First-principles data

Crystal & Case & Functional & Remark & Rice-Wang change in work of separation per solute atom, solute on the Rh fracture surface (negative if embrittling) [eV] \\
\hline
Cl at the coincidence interface of Rh(111) with bcc Ta(110) & one solute atom per 0.75 nm², matched at 6:5 surface cells, rotated by 19.5°, Ta strained by -0.4% and -2.4% & RPBE & the same calculation in r2SCAN missed its lab check; an idealized interface, with no sites tried inside the Ta; the conductor would break within itself first & -3.99 \\